We ran PET-OMAD-S (machine-learned potential) on the hexagonal V<sub>2</sub>Nb(10-10) surface (space group P6<sub>3</sub>/mmc) (d<sub>slab</sub> = 8.7 Å) and found that its surface energy σ is 2.45 J/m².

When a neutral vacancy on the Cr sublattice in tetragonal Cr<sub>2</sub>PdTe<sub>4</sub> (space group I4<sub>1</sub>/amd) (28-atom host supercell) is calculated with GGA-PBEsol, the density of states within about 0.4 eV of the Fermi energy is 0.568 states/eV per atom, the spin polarization P close to the Fermi level is 13.89 %, the cell spin magnetic moment is 17.52 μB and the maximum local spin moment is 2.919 μB.

We ran GGA-PBEsol on cubic Al<sub>4</sub>P<sub>3</sub>N (space group Pm-3m) and found that its transverse elastic wave velocity in the polycrystal is 4.818 km/s and its elastic Debye temperature θ<sub>D</sub> is 657.2 K.

We ran GGA-PBEsol on cubic In<sub>3</sub>AlZn<sub>4</sub>Rh<sub>4</sub>Ir<sub>4</sub> (space group P-43m) and found that its K<sub>0</sub> is 208 GPa.

We ran r²SCAN on the orthorhombic Pd<sub>3</sub>Ti<sub>2</sub>(100) surface (space group Cmcm) (d<sub>slab</sub> = 7.0 Å) and found that its density of states within about 0.2 eV of the Fermi energy is 1.074 states/eV per atom.

When the orthorhombic Zn<sub>2</sub>PdLaSi(100) surface (space group Imm2) (d<sub>slab</sub> = 8.5 Å) is calculated with r²SCAN, the WF is 3.36 eV.

When tetragonal Bi<sub>2</sub>Sr<sub>4</sub>Sb (space group I-42d) is calculated with r2SCAN+SOC, the density of states within about 0.4 eV of the Fermi energy is 0.597 states/eV per atom.

When the orthorhombic Cu<sub>2</sub>TlKCl<sub>4</sub>(100) surface (space group I222) (d<sub>slab</sub> = 11.0 Å) is calculated with r²SCAN, the electron affinity (EA) is 3.27 eV.

When ThCr2Si2-type Co2SmSi2 is calculated with PBEsol+DMFT, the maximum PM-phase persistent d-shell moment is 0.128 μB, the largest equal-time local magnetic moment of any d shell is 1.380 μB and the quasiparticle mass enhancement is 1.233.

When W replacing Cr in tetragonal CrLiKO<sub>4</sub> (space group I-4) (1/4 substitution) is calculated with r²SCAN, the theoretical widest gap in the density of states around E<sub>F</sub> is 3.416 eV and the theoretical highest occupied to lowest unoccupied eigenvalue gap is 3.416 eV.

We ran PBEsol+DMFT on rhombohedral RhNaSe<sub>2</sub> (space group R-3m) and found that its maximum PM-phase persistent d-shell moment is 0.000 μB and its largest equal-time local magnetic moment of any d shell is 1.161 μB.

When trigonal PtLi<sub>2</sub>Br<sub>6</sub> (space group P-31m) is calculated with DFT-LDA (remark: doubtful: it includes the strain energy of another functional's geometry), the enthalpy of formation is -1.17 eV per atom.